Formula & Case & Method & Remark & Result \\
\hline
(101) surface of α-cristobalite SiO$_{2}$ with a single-silanol density of 4.9 nm⁻² & etch step (*O)SiF3 + SF4(g) → *OSF3 + SiF4(g) (SF4 breaking the last Si-O back bond; once the site has reacted with 2 HF), 1.63 nm² surface cell & HSE06-D3(BJ)//r2SCAN+rVV10 & not checked against measurements; a better way to the gas may need less & E$_{des}$ of the gaseous product 0.23 eV \\
HfCp(NMe2)3 adsorbed on W(110), with half a layer of O in threefold hollows (2×1) & undissociated, 0.88 molecules/nm² & r2SCAN+rVV10 & not checked against measurements; at best metastable, as a reacted form is lower in r2SCAN+rVV10 & E$_{ads}$ (negative for stable adsorption) -1.72 eV \\
D022 Al3Ti(112) / 2.4 O atoms per nm² / D022 Al3Ti(112) junction & stack order bottom → top, close-packed atomic rows parallel, both electrodes aligned & r2SCAN & this method missed its lab check; an idealized interface; it has moments that may be an artifact & smallest work of separation among the possible fracture planes 2.45 J/m² \\
Si(111) with every top Si atom bearing a single H & etch step (*Si)2SiBr2 + Br(g) → (*Si)SiBr3 + *Si• (Br• breaking the Si-Si back bond; once the site has reacted with 1 HBr), 1.15 nm² surface cell & r2SCAN+rVV10 & its electronic state is in doubt; the saddle covers only a later part of the step & change in activation energy on including zero-point energy, with the barrier taken from the path's initial configuration 0.00 eV \\
CHC adsorbed on Mo(110) & - & rev-vdW-DF2 & - & net Bader charge of the adsorbate -1.32 e; adsorbate-induced work function change, one adsorbate per 1.12 nm² -0.08 eV; upper end of the adsorbate's harmonic vibrational spectrum 2951 1/cm \\
β-Si3N4(0001) with 6.0 OH and 6.0 NH per nm² & reaction O-H* + RuCpEt(CO)2 → O-Ru(C5H5)(CO)2* + C2H6 (RuCpEt(CO)2 = dicarbonyl(cyclopentadienyl)(ethyl)ruthenium), 1.50 nm² cell & HSE06-D3(BJ)//r2SCAN+rVV10 & r2SCAN+rVV10 missed its lab check on barriers; the slab has a lower form & activation energy from the adsorbed state 1.35 eV; transition-state energy referenced to the reactants at infinite separation 0.64 eV \\
amorphous InGaZnO4 of low density (5.53 g/cm³) & O atom (bonded to 1 In, 1 Ga and 1 Zn; 3.22 Å from the defect) at an O vacancy holding one H (charge +1; as H on metal; the missing O was bonded to 2 In and 1 Ga; nearest metals In at 2.1 Å, In at 2.2 Å, Ga at 2.9 Å, Zn at 3.8 Å and Zn at 4.1 Å) & r2SCAN & not checked against measurements; a learned potential made the glass; without the cell's charged background, about 0.2 eV higher per unit of positive charge; with the core hole its sign may differ & ΔE$_{B}$(O 1s, initial state) with respect to the pristine-film O average -0.17 eV; initial-state oxygen 1s core-electron binding energy minus that of the same atom without the defect 0.01 eV \\
unimolecular gas-phase decomposition of TaF$_{4}$(OH) to TaF$_{4}$ + OH & - & PBE0-D3(BJ)//ωB97X-D3(BJ) & not checked against measurements & bond dissociation energy D_0 4.89 eV \\
α-AlF$_{3}$(01$\bar{1}$2) plus one AlF$_{3}$ unit & reaction Al(NMe2)2* + F* + HNMe2(g) → Al(NMe2)3* + HF(g) at the added Al atom (originally bonded to 5 F), 1.92 nm² surface cell & ωB97M-V//r2SCAN+rVV10 & not checked against measurements & ligand uptake energy (negative = exothermic) 1.23 eV \\
clean (111) surface of rhodium & C atom (bonded to O and 2 C, and to Rh of the surface; C-O 1.37 Å, C-C 1.47 to 1.52 Å, C-surface Rh 2.12 Å) of intact adsorbed hexafluoroacetylacetone (enol), surface coverage 1.01 nm⁻² & PBEsol ΔSCF on r2SCAN+rVV10 geometries & not checked against measurements & core-level C 1s binding-energy shift (relative to C bonded to O and 2 C in gaseous Hhfac, 1.23, 1.43 and 1.54 Å from its heavy neighbours, after adding the adsorbate-free surface's work function) -3.59 eV \\
Ru(0001), with a quarter layer of O in hcp hollows (2×2) & etch step *Ru + *OH + HBr(g) → *Ru-Br + H2O(g) (HBr turning OH into H2O; once the site has reacted with 1 HBr), 1.01 nm² cell & r2SCAN+rVV10 & not checked against measurements; a barrierless path may exist; a higher saddle may lie on the way; a lower path may exist; the reference surface relaxed to a lower form; the saddle covers only a later part of the step; the saddle may be that of another motion & E$_{a}$ from the initial state of the path 0.01 eV; energy of the TS referenced to the separated reactants -1.51 eV \\
4H-SiC & zinc replacing silicon ($\mathrm{Zn_{Si}}$), 4H polytype, charge 0, spin 1, on the hexagonal site of Si, about Cs symmetry, nucleus: Si with 4 C at 1.87 to 1.90 Å, 1.87 Å from the atom with the most spin & DD-PBE0 on HSE06 geometries & - & spin-up minus spin-down electron count in the atom's Voronoi cell 0.009 electrons \\